DFT results

Q: What does r2SCAN give for Ca2HfO4 (space group Pmc21)?
A: The net moment is 0.00 μB per atom.

Q: What does r2SCAN give for a TaWMoAl(1 1 1) slab (space group Pmmm)?
A: The work function is 4.07 eV.

Task: estimate the r2SCAN+rVV10 result for LiP3 (space group Pmn21).
Answer: density 2.15 g/cm³, energy above competing phases 70 meV/atom and cohesive energy 3.36 eV/atom

Task: estimate the r2SCAN+U result for Mg3FeO4 (space group Pm-3m).
Answer: shear modulus 84 GPa and Young's modulus 217 GPa

Task: estimate the r2SCAN result for the (01-11) surface of Th2PO2 (space group P-3m1).
Answer: work function 2.21 eV

Q: What does r2SCAN give for CoRuP2 (space group P21)?
A: The net moment is 0.00 μB per atom.

Q: What does PBEsol give for RaAcS2 (space group R-3m)?
A: The shear modulus is 31 GPa and the Young's modulus is 80 GPa.

Task: estimate the r2SCAN result for FeNi2Te (space group I4/mmm) (remark: the magnetic order is undecided).
Answer: largest atomic moment 3.13 μB, magnetisation 0.00 T, size of the spin polarisation at Fermi level 0.00 % and lead of parallel spins over the best other order -1 meV per magnetic atom